First-principles data

r2SCAN+rVV10 predicts that a (111)-stacked superlattice of perovskite-structured SrTiO$_{3}$ and BaZrO$_{3}$ (alternating layers 2 and 2 cation planes thick, mechanically free) (remark: not checked against measurements) has an energy relative to 0.5 perovskite SrTiO3 + 0.5 perovskite BaZrO3 of 166.4 meV per formula unit.